Calculated properties

ScNbN2 (P63/mmc) by DFT (r2SCAN) -> volume 10.8 Å3/atom
Ni5Ge2 (P63cm) by DFT (r2SCAN) -> volume 11.5 Å3/atom
AgHg2InS4 (Cm) by DFT (r2SCAN) -> volume 25.4 Å3/atom
Dy4Ni3Ga (Pmm2) by DFT (r2SCAN) -> volume 20.5 Å3/atom
La$_{4}$PtCu$_{3}$ (No. 6) by DFT (r2SCAN) -> volume 25.0 Å3/atom
Cs₃PrSb₂O₆ (P3̄m1) by DFT (r2SCAN) -> volume 23.4 Å3/atom
ScNi4H4 (I4/m) by DFT (r2SCAN) -> volume 7.6 Å3/atom
AgBiI$_{4}$ (No. 74) by DFT (r2SCAN) -> volume 40.3 Å3/atom
Hf3ZnO (Cmcm) by r2SCAN+rVV10 -> volume 16.0 Å3/atom
Ti15ReS32 (Cm) by DFT (r2SCAN) -> volume 19.6 Å3/atom
Nb$_{5}$Ir$_{7}$ (No. 25) by DFT (r2SCAN) -> volume 15.6 Å3/atom
PtIn$_{15}$Se$_{16}$S$_{8}$ (No. 8) by r2SCAN+rVV10 -> volume 32.4 Å3/atom